First-principles data

compound; space group; system; functional; ¹¹⁵In nuclear quadrupole coupling constant [MHz]; N↑ − N↓ in the atom's Voronoi cell [electrons]
bixbyite indium oxide; Ia-3, cubic; Mo at the In position paired with F in an interstitial position, charge +1, spin 1/2, on the In site with 6 O at a mean 2.19 Å, about C1 symmetry, nucleus: In with 6 O at 2.11 to 2.27 Å, 3.39 Å from the atom with the most spin; DD-PBE0 on HSE06 geometries; 122; 0.005